Calculated properties

DFT (r2SCAN) gives the (0001) surface of Hf2PbB (P63/mmc) a surface energy γ of 1.73 J m⁻². r²SCAN+rVV10 gives the (001) surface of Gd2BiO2 (I4/mmm) a surface energy γ of 1.23 J m⁻². r²SCAN+rVV10 predicts that the (100) surface of bcc Y has a surface energy γ of 0.92 J m⁻². DFT (r2SCAN) predicts that the (10-13) surface of LaPd2In (P6_3/mmc, hexagonal) has a surface energy γ of 1.01 J m⁻². DFT (r2SCAN) predicts that the (20-3) surface of Sr3CaTi4O12 (C2, monoclinic) has a surface energy γ of 1.10 J m⁻². r²SCAN+rVV10 predicts that the (112) surface of ScPt2Si (Cmcm) has a surface energy γ of 1.94 J m⁻². DFT (r2SCAN) predicts that the (110) surface of monoclinic AgO has a surface energy γ of 0.98 J m⁻². r²SCAN+rVV10 predicts that the (110) surface of Tl2CdBr2Cl2 (Ama2) has a surface energy γ of 0.25 J m⁻². DFT (r2SCAN) gives the (010) surface of LiNbN2 (Pnma, orthorhombic) a surface energy γ of 0.73 J m⁻². DFT (r2SCAN) gives the (011) surface of Ni3IrGe4 (Pm) (no spin) a surface energy γ of 1.40 J m⁻². r²SCAN+rVV10 gives the (310) surface of La4Ge2Bi (I-42d, tetragonal) a surface energy γ of 1.03 J m⁻². r²SCAN+rVV10 predicts that the (310) surface of Cs3ZnBr5 (I4/mcm) has a surface energy γ of 0.23 J m⁻².